Q: What does BEEF-vdW give for orthorhombic Sr8Sn6SiGe (Fmm2) (remark: doubtful: it includes the strain energy of another functional's geometry)?
A: The mixing enthalpy with respect to Pmm2 Sr4Sn3Si and Pmm2 Sr4Sn3Ge is -0.080 meV/atom.